Crystal  Symmetry  Case  Theory  Remark  Result
scheelite SrWO4  I41/a  Lu substituting for Sr, 25% Lu  DFT-HSE06  -  computed widest gap near the Fermi level 3.917 eV; computed gap between filled and empty levels 1.123 eV; net spin moment of the cell 1 μB
SnPb5S5Te  Cm, monoclinic  neutral Pb_i, 36-atom cell  rVV10  -  computed widest gap near the Fermi level 0.475 eV; computed gap between filled and empty levels 0.064 eV
Mg3Cd3Zn2S8 (magnesium cadmium zinc sulfide)  P-4, tetragonal  -  r2SCANh  -  computed widest gap near the Fermi level 3.253 eV; computed gap between filled and empty levels 3.253 eV
SbI3Cl8  P-1, triclinic  Se_I (next to 2 I), 11.1% Se  DFT (LDA)  doubtful  computed widest gap near the Fermi level 0.306 eV
SnGe2STe2  Pm  Bi substituting for Sn (next to 3 S and 3 Te), 1 in 4  optPBE-vdW  -  computed widest gap near the Fermi level 0.486 eV; computed gap between filled and empty levels 0.000 eV
Mg2SnZnO4 (magnesium tin zinc oxide)  Pm, monoclinic  -  DFT-HSE06  -  computed widest gap near the Fermi level 2.132 eV; computed gap between filled and empty levels 2.132 eV
Sc3In3AlN7 (scandium indium aluminum nitride)  R3m, rhombohedral  neutral Sc_In (site 2 of 3), 42-atom cell  GW (G₀W₀@PBEsol)  -  computed widest gap near the Fermi level 2.109 eV; computed gap between filled and empty levels 2.109 eV
Cs2SrCdCl6  Fm-3m  neutral Cl vacancy, 30-atom cell  DD-r2SCANH  -  computed widest gap near the Fermi level 3.059 eV; computed gap between filled and empty levels 2.792 eV; net spin moment of the cell 1 μB; largest spin moment on one atom 0.275 μB
Cs2Hg3I8 (cesium mercury iodide)  Cm, monoclinic  neutral V_I (site 2 of 5), 26-atom cell  TASK  doubtful  computed widest gap near the Fermi level 1.069 eV
CsLiHgTe2  I-4m2  -  DFT-HSE06  -  computed widest gap near the Fermi level 1.477 eV; computed gap between filled and empty levels 1.477 eV
AlInB4N6  P3m1, trigonal  Ge_B (site 1 of 4), 8.33% Ge  AK13  doubtful  computed widest gap near the Fermi level 0.362 eV
CdZn5O6 (cadmium zinc oxide)  C222, orthorhombic  -  DFT-HSE06  -  computed widest gap near the Fermi level 2.047 eV; computed gap between filled and empty levels 2.047 eV